DFT-HSE06 gives Sn on Be's site in Be2Sn2As3P (C2) (remark: further charges may be stable) an ε(2+/0) − E_v of 1.25 eV and an E_c − ε(2+/0) of 0.11 eV.
r²SCAN+rVV10 gives the (120) surface plane of alpha-BeBr2 (Br termination above Be2Br2) an outward shift δz of outer Br atoms with respect to mid-slab of -0.01 Å.
r²SCAN+rVV10 gives RbDyGe2I8 (P-1) (remark: 4f levels left out) an energy above hull (E_hull) of 84 meV/atom and a density of 4.82 g/cm³.
DFT-HSE06 predicts that the (10-10) surface plane of Ba3Ga2ZrO8 (P-3m1) (BaGaO2 termination above 2 O, from the bulk band edges) has an IP of 5.54 eV.